Calculated properties

Within optB88-vdW on rev-vdW-DF2 geometries, an ordered monolayer of the sulfonic acid C18H38O3S (R-SO3H → RSO3* + ½ H2, R = octadecyl) on pristine (111) facet of Rh (2-molecule cell, 4.6 molecules/nm²) (remark: not checked against measurements; noisy by about 0.05 eV) is found to have a work function of the bare surface of 5.46 eV.
The band of the N-H stretch of hydrogen-bonded NH2 bonded to Si (one mode per cell) at the reacting site after the step N-HfCl2(NH2)* + NH3 → N-HfCl(NH2)2* + HCl (earlier: HfCl4 binds at N-H and loses Cl as HCl, then NH3 replaces the grafted group's Cl with NH2, releasing HCl) on (0001) surface of β-Si3N4 bearing 6.0 NH2 and 6.0 NH per square nanometer (simulation cell of 1.5 nm²) was studied in PBEsol (remark: the product may have lower forms), where its average length of the stretching bonds equals 1.046 Å.
One Ne atom in amorphous GeS2 (at one cell's lowest site, centred 3.36 Å from the nearest atom of the undisturbed glass, closest contact Ne to Ge 3.40 Å) was studied in rev-vdW-DF2 on r2SCAN+rVV10 geometries (remark: not checked against measurements; a learned potential made the glass), where its solution energy (relative to the free gas, negative if bound) equals -0.09 eV.
Within DD-r2SCAN, C on O's site next to Sr on Hf's site in HfO2 [Pca21] (in its lowest form at each charge) (remark: not checked against measurements) is found to have a (0/+) CTL above the VBM of 3.82 eV, a ∂(ε(+1/0) − E_VBM)/∂P of -8 meV/GPa and a rate of change with pressure of EC − ET for the (+1/0) level of 19 meV/GPa.
A surface Ga atom (bonded to 3 N, and to O of the adsorbate; 0.1 Å above the adsorbate-free surface's top heavy atom) beside reacted RuO4 (split into O3Ru (on Ga and N) and O (on Ga)) on bare GaN(10-10) (coverage 1.01 per nm²) was studied in r2SCAN ΔSCF on r2SCAN+rVV10 geometries (remark: its lab check passed, but had no case like this; other products may be lower; less sure, as electrons probably drifted into a level that the hole pulls down), where its Ga 2p3/2 BE shift from the substrate signal equals 0.80 eV and its Ga 2p3/2 XPS shift due to final-state effects, measured from the substrate's own peak equals 0.04 eV.
O_i point defect near the interface of a-HfO2 on a-Al2O3 (d = 3.2 Å from interface 2 (a-HfO2 side), Al_1Hf_1O_1 neighbour shell at q = +2, Al_1Hf_2 at q = -2) was studied in HISS (remark: one site in one model; the same calculation in HSE06 missed its lab check), where its Fermi level above the amorphous HfO2 VBM at which charge states +1 and 0 have equal formation energy equals 1.71 eV.
Within harmonic transition-state theory on r2SCAN+rVV10//rev-vdW-DF2, the reaction HI* + O* → OH* + I* on Si-terminated ZrSi2(021) (axes c < a < b) (remark: the same calculation in rev-vdW-DF2 missed its lab check on barriers) is found to have a log10 k_fwd (s⁻¹ per site, unit coverages) at 200 °C of 9.8, a log10 k_fwd (s⁻¹ per site, unit coverages) at 300 °C of 10.2, a log10 k_fwd (s⁻¹ per site, unit coverages) at 400 °C of 10.5 and a log10 of the backward rate constant in site⁻¹ s⁻¹ at 300 °C and unit coverages of -2.8.
Mn on Al's site in Al2SbAs [P-4m2] (an ordered alloy) was studied in DD-RSH-CAM (remark: this method missed its lab check), where its most positive stable charge state equals 0.00 e and its lowest value of q among the stable charge states equals -1 e.
Within ωB97M-V/SMD//B3LYP-D4, the aqueous cleavage of the In-O bond of In(OH)2(H2O)-OZn(OH)(H2O)2 (a cluster model of an oxide of In, Ga, Zn or Sn, such as IGZO or ITO) by acid hydrolysis with H3O⁺ (reactants plus 3 explicit H2O, etchant conc. 1 M, hydrolysis route) (remark: this method missed its lab check; includes the metal's uptake of water; the metal may hold too few waters; forms with a further bridge, which can be much lower, were left out) is found to have a ΔG of the reactant complex vs. separated reactants (25 °C) of -59.2 kJ/mol, a free energy of the activated complex relative to the isolated reactants, In-O rupture and H transfer, 25 °C of -20.3 kJ/mol and a relative free energy of the product complex (PC) at 25 °C, with the sum of the isolated reactants set to zero of -47.8 kJ/mol.
An O atom (neighbours Ga at 1.81 Å (which has 4 O), Ga at 1.84 Å (4 O), Ga at 2.04 Å (3 O); 2.94 Å from the defect) at an O vacancy (charge 0; the missing O was bonded to 4 Ga; nearest metals Ga at 1.5 Å, Ga at 2.0 Å, Ga at 2.3 Å, Ga at 2.4 Å and Ga at 3.3 Å) in a-InGaO (In:Ga = 1:5) was studied in HSE06 on r2SCAN geometries (remark: such values missed their lab check; a learned potential made the glass), where its ¹⁷O QCC (C_Q) equals 5.96 MHz and its asymmetry parameter η of the electric field gradient tensor equals 0.74.
A Zn atom (neighbours O at 1.85, 1.86 and 1.89 Å; nearest metal Ga at 2.99 Å; 2.54 Å from the defect) at an O vacancy (charge +2; the missing O was bonded to 2 In, 1 Ga and 1 Zn; nearest metals In at 2.3 Å, In at 2.5 Å, Ga at 2.5 Å, Zn at 2.5 Å and In at 3.3 Å) in amorphous In-Ga-Zn-O (In:Ga:Zn = 1:2:1) was studied in r²SCAN (remark: such values missed their lab check; a learned potential made the glass), where its ⁶⁷Zn quadrupolar coupling constant C_Q equals 60.6 MHz and its asymmetry parameter η of the electric field gradient tensor equals 0.21.
Within PBEsol, a single ruthenium adatom supported on monolayer PtS2 in the 1T phase (remark: the same calculation in r2SCAN+rVV10 missed its lab check on metal adatoms; the adatom is metastable, as it's lower once it enters or rearranges the surface; functionals disagree on its spin) is found to have an adatom binding energy relative to the free atom (negative = bound) of -4.301 eV.
Within r2SCAN molecular dynamics, the recoil ejection of MoBr from the surface of initially bare Mo(110), then modified (added Br: 1.2 per nm²) (kick along the outward normal to the group MoBr as a whole with ligands that it shared with its neighbours, which has 10 Mo-Mo and 2 Br-Mo bonds to the surface and whose Mo lies 2.09 Å below the highest atom, 0.84 nm² cell at 0 K, one trajectory after a recoil of 9.467 eV) is found to have a peak restoring force on the MoBr group of 3.21 eV/Å, a distance risen by the MoBr when the restoring force peaks of 1.31 Å, a MoBr desorption angle, measured from the normal as it comes clear of 22 degrees, an in-plane centre-of-mass kinetic energy of the MoBr group as it comes free of 0.03 eV, a rovibrational kinetic energy of MoBr as it clears the surface of 0.55 eV and a slab KE as the MoBr fragment clears the surface of 0.55 eV.
An O atom (bonded to 3 In and 1 Ga; 3.70 Å from the defect) at an O vacancy holding one H (charge -1; as H on metal; the missing O was bonded to 3 In and 1 Zn; nearest metals In at 1.9 Å, Zn at 2.2 Å, In at 2.3 Å, In at 2.5 Å and Ga at 3.2 Å) in amorphous In-Ga-Zn-O (In:Ga:Zn = 4:1:1) was studied in r²SCAN (remark: not checked against measurements; a learned potential made the glass; it may ionize in a larger cell; metals trap two of the electrons, and in HSE06 such forms are almost never as stable as charge +1; without the cell's charged background, about 0.2 eV higher per unit of positive charge; with the core hole its sign may differ), where its initial-state O 1s core-level binding energy shift relative to the O average in the defect-free film equals 0.20 eV and its O 1s binding energy shift in the initial-state approximation, relative to the same atom without the defect equals -0.22 eV.
The O self-interstitial in cubic Y2O3 [Ia-3, No. 206] (M_tot = 0 μ_B at q = 0, M_tot = 1 μ_B at q = -1, metastable state at q = 0) was studied in DD-r2SCAN (remark: a lower electronic state was found; one charge is never the lowest (negative U); from an extrapolated curve; such values missed their lab check), where its lattice relaxation energy in charge state -1, starting from the relaxed structure of charge state 0 equals 4.92 eV.
Within LAK on r2SCAN geometries, an In atom (bonded to 6 O; 2.49 Å from the defect) at interstitial H (charge -1; as a hydroxyl; nearest metals In at 2.5 Å, In at 2.5 Å, In at 2.6 Å, In at 2.8 Å and Ga at 3.0 Å) in a-InGaO (In:Ga = 1:1) (remark: such values missed their lab check, which had only other elements; a learned potential made the glass; metals trap two of the electrons, and in HSE06 such forms are almost never as stable as charge +1; includes a lasting rearrangement of the glass) is found to have a ¹¹⁵In quadrupolar coupling constant C_Q of -228 MHz.
Sb_Ag at the 1/2⟨110⟩ edge dislocation in Ag [Fm-3m, No. 225] (Burgers vector b = 1/2⟨110⟩, ξ = ⟨112⟩, glide on (111), linear defect density of 1 per 9.9 Å) was studied in r2SCAN on PBEsol geometries (remark: this method missed its lab check), where its dislocation binding energy Eb (Eb > 0 means attraction) equals 0.23 eV.
polar Pca2₁ HfO2 with cation-site fractions of 3.12% Ba and 6.25% Ta (σ = 0, single SQS configuration, Hf29Ta2BaO64) was studied in LDA (remark: not checked against measurements), where its unit-cell dimension a equals 5.198 Å, its cell parameter b equals 4.997 Å and its unit-cell edge c equals 5.017 Å.
Within G0W0@ωB97X-D3(BJ)//ωB97X-D3(BJ), gaseous FeCp(CO) (name: carbonyl(cyclopentadienyl)iron) (remark: not checked against measurements) is found to have a binding energy of occupied level 25, counted from the highest, with levels of like energy grouped of 34.2 eV.
A surface Ge atom (bonded to 3 Ge, and to In of the adsorbate; 0.2 Å below the adsorbate-free surface's top heavy atom; one of 2 alike) beside the adsorbed product of the step InMe3 → InMe2* + Me* on clean Ge(100)-p(2×2) with buckled dimers (adsorbed at a surface density of 0.78 × 10¹⁴ per cm²) was studied in r2SCAN on r2SCAN+rVV10 geometries (remark: the product may have lower forms), where its initial-state Bader charge of Ge (no core hole) equals -0.17 e, its Bader charge on core-ionised Ge, counting the hole's positive charge equals -0.45 e and its max–min spread in initial-state Ge 3d5/2 chemical shifts among like atoms equals 0.11 eV.
Co/Ir(111) (single Co adatom, 0.25 ML O) was studied in PBEsol (remark: not checked against measurements; the adatom is metastable, as it's lower once it enters or rearranges the surface; it may sink or react before it hops; functionals disagree on its spin; the added element's arrangement is assumed), where its hopping diffusion barrier E_hop along the lowest-barrier direction equals 0.877 eV.
Within HISS, Cr on C's site in C [Fd-3m] (net spin 2 μB at charge 0 and 1 μB at charge -1) (remark: such values missed their lab check) is found to have a photon energy of vertical emission on electron capture at charge 0, if radiative of 1.55 eV, a Franck-Condon photoionization energy for electron release from charge -1 of 1.61 eV, a vertical emission energy for radiative capture of a hole by the defect in charge state -1 of 4.41 eV and a Franck-Condon photoionization energy for hole release from charge 0 of 4.47 eV.
An O atom (neighbours Ga at 1.87 Å (which has 5 O), Ga at 1.95 Å (6 O), Ga at 1.98 Å (5 O), Ga at 2.34 Å (4 O); 3.74 Å from the defect) at an O vacancy (charge 0; the missing O was bonded to 3 Ga; nearest metals Ga at 1.5 Å, Ga at 1.6 Å, Ga at 2.2 Å, Ga at 3.1 Å and Zn at 3.5 Å) in amorphous Ga-Zn oxide (Ga:Zn = 5:1) was studied in LAK with a full core hole on r2SCAN geometries (remark: such values missed their lab check; a learned potential made the glass), where its O K-edge XAS onset shift vs. the same atom in the defect-free structure equals -0.50 eV and its change in oxygen K-edge X-ray absorption centroid energy from that of the same atom without the defect equals -0.29 eV.
Within r2SCAN+rVV10, the band of the O-H stretch of OH bonded to Hf and Si (one mode per cell) at the reacting site before the step O-H* + O-Hf(OMe)3* → (O)2Hf(OMe)2* + MeOH (earlier: Hf(OMe)4 monomer binds at O-H and loses OMe as MeOH) on amorphous SiO2 with 4.1 OH per nm² (1.5 nm² cell) (remark: such values missed their lab check in r2SCAN+rVV10; one small patch, and a learned potential made the glass) is found to have a vibrational frequency in the harmonic approximation of 3771 cm^-1, an anharmonic frequency (Morse estimate) of 3583 cm^-1 and an ω_harm (D in place of H) of 2746 cm^-1.